RbFeF4 [P4/mmm] by r²SCAN+U shifted to the HSE06 gap -> refractive index perpendicular to the c axis at 589 nm 1.51, index of refraction along c at a wavelength of 589 nm 1.53
MgB4 [Pnma] by r²SCAN shifted to the HSE06 gap -> a-axis refractive index at 589 nm 3.27, n (E ∥ b, λ = 589 nm) 4.00, index of refraction along c at a wavelength of 589 nm 3.21
K2Mg2Nb4O13 [C2/m] by r²SCAN shifted to the HSE06 gap -> principal refractive index at 589 nm (7° from a) 1.93, n (E ∥ b, λ = 589 nm) 1.99, refractive index (589 nm, nearly ⊥ ab plane) 2.07
TlSeO2F [P2_1/m] by r²SCAN+rVV10 shifted to the HSE06 gap -> index of refraction at 589 nm for light polarized 9° from the c-axis 1.88, refractive index at 589 nm nearly parallel to a* 1.96, n (E ∥ b, λ = 589 nm) 2.04
Cs3Au3As2 [R-3m] by r²SCAN+rVV10 shifted to the HSE06 gap -> refractive index perpendicular to the c axis at 589 nm 3.35, index of refraction along c at a wavelength of 589 nm 3.14
C14H12O8S [P-1] by r²SCAN+rVV10 shifted to the HSE06 gap -> principal refractive index at 589 nm (21° from b) 1.62, principal refractive index at 589 nm (27° from a) 1.79, index of refraction at 589 nm for light polarized 22° from the c-axis 1.86
CsBiS2 [R-3m] by r²SCAN shifted to the HSE06 gap + spin-orbit coupling -> refractive index perpendicular to the c axis at 589 nm 3.70, index of refraction along c at a wavelength of 589 nm 3.11
LiU3O8 [Amm2] by r²SCAN+U shifted to the HSE06 gap -> a-axis refractive index at 589 nm 2.22, n (E ∥ b, λ = 589 nm) 2.22, index of refraction along c at a wavelength of 589 nm 2.23
In3IBr2 [I4/mmm] by r²SCAN+rVV10 shifted to the HSE06 gap -> refractive index perpendicular to the c axis at 589 nm 3.13, index of refraction along c at a wavelength of 589 nm 2.99
Cs4CePm3S8 [R-3m] by r²SCAN+rVV10 shifted to the HSE06 gap -> refractive index perpendicular to the c axis at 589 nm 2.09, index of refraction along c at a wavelength of 589 nm 2.02
Ac2BiH3 [C2/m] by r²SCAN shifted to the HSE06 gap -> n (E ∥ b, λ = 589 nm) 3.56, principal refractive index at 589 nm (5° from a) 3.65, refractive index (589 nm, nearly ⊥ ab plane) 4.23
V(C4O4)(OH)·3H2O [P-1] by r²SCAN+U+rVV10 shifted to the HSE06 gap -> principal refractive index at 589 nm (27° from b) 1.53, principal refractive index at 589 nm (55° from a) 1.92, index of refraction at 589 nm for light polarized 16° from the c-axis 1.96
BaAsO3 [P1] by r²SCAN shifted to the HSE06 gap -> principal refractive index at 589 nm (46° from a) 1.76, index of refraction at 589 nm for light polarized 38° from the c-axis 1.79, principal refractive index at 589 nm (47° from b) 1.83
AuAsAt [P-1] by r²SCAN+rVV10 shifted to the HSE06 gap -> principal refractive index at 589 nm (24° from b) 2.51, principal refractive index at 589 nm (5° from a) 4.69, index of refraction at 589 nm for light polarized 15° from the c-axis 5.87
CuGeF6 [P21/c] by r²SCAN shifted to the HSE06 gap -> principal refractive index at 589 nm (15° from a) 1.46, n (E ∥ b, λ = 589 nm) 1.50, index of refraction at 589 nm for light polarized 20° from the c-axis 1.50
Ba3Sc2O5I2 [I4/mmm] by r²SCAN shifted to the HSE06 gap + spin-orbit coupling -> refractive index perpendicular to the c axis at 589 nm 2.06, index of refraction along c at a wavelength of 589 nm 2.08